{"formula": "β-Si3N4(0001) with 6.0 NH2/nm² and 6.0 NH/nm²", "case": "loss peak (mostly the antisymmetric N-H stretch of weakly hydrogen-bonded NH2 bonded to Si) in the infrared difference spectrum (after less before, reacting groups only, field normal to the surface, 20 cm-1 line width) of the step N-H* + Hf(NEtMe)4 → N-Hf(NEtMe)3* + HNEtMe, A_cell = 1.5 nm²", "xc": "r²SCAN+rVV10", "remark": "not checked against measurements; the product may have lower forms", "per-cell reduction in infrared intensity IIR, from peak height as a single-line equivalent [km/mol]": 18}
{"formula": "otherwise H-covered Ge(001)-2×1, with its top layer of Si", "case": "loss peak (mostly the Si-H stretch of SiH2 bonded to two Ge) in the infrared difference spectrum (after less before, reacting groups only, field normal to the surface, 20 cm-1 line width) of the step Cl* + H* → HCl(g) (with both atoms from the first of two neighbouring top atoms that aren't dimerised (SiH-Cl and SiH-H); each site atom also has an outer H), A_cell = 2.6 nm²", "xc": "r²SCAN+rVV10", "remark": "not checked against measurements; this method's intensities are noisy on Si and Ge, and weak ones by twofold or more; the product may have lower forms", "per-cell reduction in infrared intensity IIR, from peak height as a single-line equivalent [km/mol]": 4.4}
{"formula": "otherwise adsorbate-free Si(001)(2×1)", "case": "loss peak (mostly the Sn-H stretch of SnH bonded to three Si) in the infrared difference spectrum (after less before, reacting groups only, field normal to the surface, 20 cm-1 line width) of the step Cl* + H* → HCl(g) (at neighbouring atoms of two dimers in one row (Si-Cl and Sn-H)), A_cell = 2.4 nm²", "xc": "r²SCAN+rVV10", "remark": "not checked against measurements; this method's intensities are noisy on Si and Ge, and weak ones by twofold or more; the product may have lower forms", "per-cell reduction in infrared intensity IIR, from peak height as a single-line equivalent [km/mol]": 32}
{"formula": "AlN(10-10) fully covered with Al–NH2 and N–H groups (one adsorbate per top-layer Al or N)", "case": "loss peak (mostly the N-H stretch of weakly hydrogen-bonded NH bonded to three Al) in the infrared difference spectrum (after less before, reacting groups only, field normal to the surface, 20 cm-1 line width) of the step N-H* + MoO2Cl2 → N-MoO2Cl* + HCl, A_cell = 0.9 nm²", "xc": "r²SCAN+rVV10", "remark": "not checked against measurements; the product may have lower forms", "per-cell reduction in infrared intensity IIR, from peak height as a single-line equivalent [km/mol]": 18}
{"formula": "hydroxylated (-111) face of monoclinic-phase HfO2 with singly coordinated OH at 2.3 nm⁻² and bridging OH at 2.3 nm⁻²", "case": "loss peak (mostly the O-H stretch of hydrogen-bonded OH bonded to two Hf) in the infrared difference spectrum (after less before, reacting groups only, field normal to the surface, 20 cm-1 line width) of the step OH* + aniline → NHPh* + H2O, A_cell = 1.3 nm²", "xc": "r²SCAN+rVV10", "remark": "not checked against measurements; the product may have lower forms", "per-cell reduction in infrared intensity IIR, from peak height as a single-line equivalent [km/mol]": 38}
{"formula": "fully OH-covered Si-face 4H-SiC(0001) surface (one OH on each surface Si)", "case": "loss peak (mostly the O-H stretch of hydrogen-bonded OH bonded to Si) in the infrared difference spectrum (after less before, reacting groups only, field normal to the surface, 20 cm-1 line width) of the step O-H* + SiMe3(NMe2) → O-SiMe3* + HNMe2, A_cell = 1.0 nm²", "xc": "r²SCAN+rVV10", "remark": "not checked against measurements; an idealized termination; the product may have lower forms", "per-cell reduction in infrared intensity IIR, from peak height as a single-line equivalent [km/mol]": 32}
{"formula": "clean Ru(0001)", "case": "loss peak (mostly the antisymmetric C-H stretch of CH3 bonded to Si) in the infrared difference spectrum (after less before, reacting groups only, field normal to the surface, 20 cm-1 line width) of the step Cl* + SiMe3* → SiMe3Cl (earlier: SiMe3Cl dissociates at its bond to Cl), A_cell = 1.0 nm²", "xc": "r²SCAN+rVV10", "remark": "not checked against measurements; the product may have lower forms", "per-cell reduction in infrared intensity IIR, from peak height as a single-line equivalent [km/mol]": 3.5}
{"formula": "dried amorphous SiO2, with strained, exposed Si and 1.4 free OH per nm²", "case": "loss peak (mostly the O-H stretch of OH bonded to Si) in the infrared difference spectrum (after less before, reacting groups only, field normal to the surface, 20 cm-1 line width) of the step O-H* + HfCl4 → O-HfCl3* + HCl, 1.5 nm² cell", "xc": "r²SCAN+rVV10", "remark": "not checked against measurements; one small patch, and a learned potential made the glass; the product may have lower forms", "per-cell reduction in infrared intensity IIR, from peak height as a single-line equivalent [km/mol]": 5.3}
{"formula": "hydroxylated cubic bixbyite In2O3(111) at a bridging OH coverage of 3.4 per nm²", "case": "loss peak (mostly the O-H stretch of OH bonded to two In) in the infrared difference spectrum (after less before, reacting groups only, field normal to the surface, 20 cm-1 line width) of the step O-H* + MoO2Cl2 → O-MoO2Cl* + HCl, A_cell = 1.8 nm²", "xc": "r²SCAN+rVV10", "remark": "not checked against measurements; the product may have lower forms", "per-cell reduction in infrared intensity IIR, from peak height as a single-line equivalent [km/mol]": 8.6}
{"formula": "hydroxylated α-Al2O3(0001), with 15.3 bridging OH per nm²", "case": "loss peak (mostly the O-H stretch of OH bonded to two Al; the lower in wavenumber of 2 such) in the infrared difference spectrum (after less before, reacting groups only, field normal to the surface, 20 cm-1 line width) of the step O-H* + MoCl5 → O-MoCl4* + HCl, 1.4 nm² cell", "xc": "r²SCAN+rVV10", "remark": "not checked against measurements; the product may have lower forms", "per-cell reduction in infrared intensity IIR, from peak height as a single-line equivalent [km/mol]": 7.2}